Calculated properties

Task: estimate the GGA-PBEsol result for the band of the bend of OH bonded to Si (mixed with the C-C stretch of CH3 bonded to C; rock of CH3 bonded to C; 2 modes per cell) at the reacting site after the step O-SiMe3* + AlMe2(OiPr) → O-AlMe(OiPr)* + SiMe4 (earlier: SiMe3(NMe2) binds at O-H and loses NMe2 as HNMe2) on α-cristobalite SiO2(101) with 4.9 single silanols per nm² (1.6 nm² cell) (remark: not checked against measurements; the product may have lower forms).
Answer: infrared intensity per cell for polarization perpendicular to the surface 29 km/mol

Task: estimate the r²SCAN+rVV10 result for the band of the bend of NH bonded to two Si (the lower in wavenumber of 2 such; one mode per cell) at the reacting site after the step N-H* + MoF6 → N-MoF5* + HF on β-Si3N4(0001) with NH2 and NH coverages of 6.0 and 6.0 nm⁻² (slab model with a cell area of 1.5 nm²) (remark: not checked against measurements; other bonds also changed, which the equation doesn't show; the product may have lower forms).
Answer: infrared intensity per cell for polarization perpendicular to the surface 0.1 km/mol

Task: estimate the r²SCAN+rVV10 result for the band of the rock of CH3 bonded to N (the 2nd highest in wavenumber of 4 such; 3 modes per cell) at the reacting site after the step C-H* + Hf(NMe2)4 → C-Hf(NMe2)3* + HNMe2 on H/diamond(111) (one H on each outermost C) (slab model with a cell area of 0.9 nm²) (remark: not checked against measurements; the product may have lower forms).
Answer: infrared intensity per cell for polarization perpendicular to the surface 9.7 km/mol

Q: What does GGA-PBEsol give for the band of the in-plane vibration of H bonded to three Mo (mixed with the up-and-down vibration of H bonded to three Mo; the 3rd highest in wavenumber of 3 such; 2 modes per cell) at the reacting site before the step SiH2* → SiH* + H* (earlier: SiH4 dissociates at its bond to H, then the fragment gives H to the face) on Mo(110) with no preadsorbed species (slab model with a cell area of 1.1 nm²) (remark: not checked against measurements)?
A: The infrared intensity per cell for polarization perpendicular to the surface is 0.2 km/mol.

Q: What does rev-vdW-DF2 give for the band of the N-Hf stretch of Hf bonded to three Cl and N (mixed with the Ti-N stretch of N bonded to Hf and five Ti; one mode per cell) at the reacting site after the step HfCl4 → HfCl3* + Cl* on bare (100) facet of TiN (slab model with a cell area of 1.2 nm²) (remark: not checked against measurements; the product may have lower forms)?
A: The infrared intensity per cell for polarization perpendicular to the surface is 0.3 km/mol.

Q: What does GGA-PBEsol give for the band of the C-H stretch of CH bonded to two C and Pt (2 modes per cell) at the reacting site after the step Pt(MeCp)Me3 → C9H15Pt* + H* (Pt(MeCp)Me3 dissociates at a C-H bond of the ring's methyl) on Ir(111) with no preadsorbed species (slab model with a cell area of 1.0 nm²) (remark: not checked against measurements; the product may have lower forms)?
A: The infrared intensity per cell for polarization perpendicular to the surface is 0.2 km/mol.

Q: What does r²SCAN+rVV10 give for the band of the scissor of CH2 bonded to C and N (mixed with the antisymmetric deformation of CH3 bonded to C; 2 modes per cell) at the reacting site before the step O-SiH2(NEt2)* + H2O → O-SiH2(OH)* + HNEt2 (earlier: SiH2(NEt2)2 binds at O-H and loses NEt2 as HNEt2) on amorphous InGaZnO4 surface with 6.9 OH groups per nm² (slab model with a cell area of 1.2 nm²) (remark: not checked against measurements; one small patch, and a learned potential made the glass)?
A: The infrared intensity per cell for polarization perpendicular to the surface is 4.3 km/mol.

Q: What does r²SCAN+rVV10 give for the band of the Al-O stretch of OH bonded to two Al (one mode per cell) at the reacting site after the step O-H* + O-SiMe2(NMe2)* → (O)2SiMe2* + HNMe2 (earlier: SiMe2(NMe2)2 binds at O-H and loses NMe2 as HNMe2) on (0001)-oriented α-Al2O3 with a hydroxylated surface (15.3 bridging OH sites/nm²) (slab model with a cell area of 1.4 nm²) (remark: not checked against measurements; the product may have lower forms; less sure, as it couples to atoms that were held)?
A: The infrared intensity per cell for polarization perpendicular to the surface is 19 km/mol.

Task: estimate the rev-vdW-DF2 result for the band of the C-H stretch of CH3 bonded to N (the higher in wavenumber of 2 such; 2 modes per cell) at the reacting site after the step SiMe3(NMe2) → SiMe3* + NMe2* on clean p(2×2)-reconstructed Ge(100) surface with asymmetric dimers (slab model with a cell area of 1.3 nm²) (remark: not checked against measurements; the product may have lower forms).
Answer: infrared intensity per cell for polarization perpendicular to the surface 39 km/mol

Q: What does rev-vdW-DF2 give for the band of the skeletal bend at CH bonded to two C and two Ta (mixed with the skeletal bend at Ta bonded to two C and 10 Ta; the higher in wavenumber of 2 such; one mode per cell) at the reacting site after the step RuCp2 → Ru(C5H5)* + C5H5* on Ta(110) with no preadsorbed species (slab model with a cell area of 1.2 nm²) (remark: not checked against measurements; the product may have lower forms)?
A: The infrared intensity per cell for polarization perpendicular to the surface is 0.0 km/mol.

Q: What does GGA-PBEsol give for the band of the bend of GeH bonded to three Si (2 modes per cell) at the reacting site after the step NH3(g) → NH2* + H* (at neighbouring atoms of two dimers in one row (bare Ge and bare Ge)) on clean 2×1-reconstructed Si(001) surface (slab model with a cell area of 2.4 nm²) (remark: not checked against measurements; the product may have lower forms; rough, from few k-points)?
A: The infrared intensity per cell, sum of the two in-plane polarizations is 790 km/mol.

Task: estimate the GGA-PBEsol result for the band of the antisymmetric Zn-O stretch of O bonded to four Zn (8 modes per cell) on fluorinated wurtzite ZnO(10-10), with 11.9 F per nm² (1.3 nm² cell) (remark: not checked against measurements; rough, from few k-points).
Answer: infrared intensity per cell, sum of the two in-plane polarizations 1200 km/mol

Q: What does r²SCAN+rVV10 give for the band of the Hf-Cl stretch of Cl bonded to Hf (one mode per cell) at the reacting site before the step HfCl3* → HfCl2* + Cl* (earlier: HfCl4 dissociates at its bond to Cl) on clean (-111) surface of HfO2 in the monoclinic phase (slab model with a cell area of 1.3 nm²) (remark: not checked against measurements)?
A: The infrared intensity per cell for polarization perpendicular to the surface is 34 km/mol.

Q: What does rev-vdW-DF2 give for the band of the rock of CH3 bonded to N (the 2nd highest in wavenumber of 4 such; one mode per cell) at the reacting site after the step SiMe3(NMe2) → SiMe3* + NMe2* on bare (10-10) facet of AlN (slab model with a cell area of 0.9 nm²) (remark: not checked against measurements; the product may have lower forms)?
A: The infrared intensity per cell for polarization perpendicular to the surface is 0.8 km/mol.

Q: What does GGA-PBEsol give for the band of the bend of OH bonded to two Zr (the 2nd highest in wavenumber of 4 such; one mode per cell) at the reacting site before the step O-H* + SiMe3(NMe2) → O-SiMe3* + HNMe2 on hydroxylated m-ZrO2(001) surface at a bridging OH coverage of 7.5 nm⁻² (slab model with a cell area of 1.1 nm²) (remark: not checked against measurements)?
A: The infrared intensity per cell for polarization perpendicular to the surface is 25 km/mol.

Task: estimate the rev-vdW-DF2 result for the band of the symmetric Mo-O stretch of O bonded to In and Mo (one mode per cell) at the reacting site after the step O-H* + MoO2Cl2 → O-MoO2Cl* + HCl on hydroxylated bixbyite In2O3(111) surface with 3.4 bridging OH/nm² (slab model with a cell area of 1.8 nm²) (remark: not checked against measurements; the product may have lower forms).
Answer: infrared intensity per cell for polarization perpendicular to the surface 81 km/mol

Q: What does GGA-PBEsol give for the band of the bend of SiH bonded to three Si (2 modes per cell) at the reacting site before the step Cl* + H* → HCl(g) (at the two atoms of one dimer (Si-Cl and Si-H)) on otherwise clean Si0.75Ge0.25(001)-2×1 (slab model with a cell area of 2.4 nm²) (remark: not checked against measurements; rough, from few k-points)?
A: The infrared intensity per cell, sum of the two in-plane polarizations is 820 km/mol.

Q: What does GGA-PBEsol give for the band of the rock of CH3 bonded to N (the highest in wavenumber of 4 such; one mode per cell) at the reacting site after the step SiMe3(NMe2) → SiMe3* + NMe2* on Cu(100) with no preadsorbed species (slab model with a cell area of 1.0 nm²) (remark: not checked against measurements; the product may have lower forms)?
A: The infrared intensity per cell for polarization perpendicular to the surface is 1.5 km/mol.

Q: What does rev-vdW-DF2 give for the band of the umbrella of CH3 bonded to Al (one mode per cell) at the reacting site after the step AlMe3 → AlMe2* + Me* on Rh(111) with no preadsorbed species (slab model with a cell area of 1.0 nm²) (remark: not checked against measurements; the product may have lower forms)?
A: The infrared intensity per cell for polarization perpendicular to the surface is 5.7 km/mol.

Task: estimate the rev-vdW-DF2 result for the band of the bend of CH bonded to three Si (2 modes per cell) at the reacting site after the step SiH4(g) → SiH3* + H* (at an atom of a step's edge and the lower terrace's nearest (bare Si and bare C); with very narrow terraces) on otherwise H-covered 4H-SiC(000-1) with bilayer steps (2.6 nm² cell) (remark: not checked against measurements; the product may have lower forms).
Answer: infrared intensity per cell for polarization perpendicular to the surface 0.1 km/mol

Task: estimate the rev-vdW-DF2 result for the band of the antisymmetric W-F stretch of F bonded to Ru and W (the lower in wavenumber of 2 such; one mode per cell) at the reacting site before the step WF5* → WF4* + F* (earlier: WF6 dissociates at its bond to F) on bare Ru(0001) (1.0 nm² cell) (remark: not checked against measurements).
Answer: infrared intensity per cell for polarization perpendicular to the surface 0.1 km/mol

Q: What does r²SCAN+rVV10 give for the band of the rock of CH3 bonded to N (the 2nd highest in wavenumber of 4 such; one mode per cell) at the reacting site after the step SiMe3(NMe2) → SiMe3* + NMe2* on Al(111) with no preadsorbed species (slab model with a cell area of 1.1 nm²) (remark: not checked against measurements; the product may have lower forms)?
A: The infrared intensity per cell for polarization perpendicular to the surface is 1.6 km/mol.

Task: estimate the rev-vdW-DF2 result for the band of the symmetric Hf-Cl stretch of Cl bonded to Hf (one mode per cell) at the reacting site after the step HfCl4 → HfCl3* + Cl* on bare Co(0001) (0.8 nm² cell) (remark: not checked against measurements; the product may have lower forms).
Answer: infrared intensity per cell for polarization perpendicular to the surface 0.9 km/mol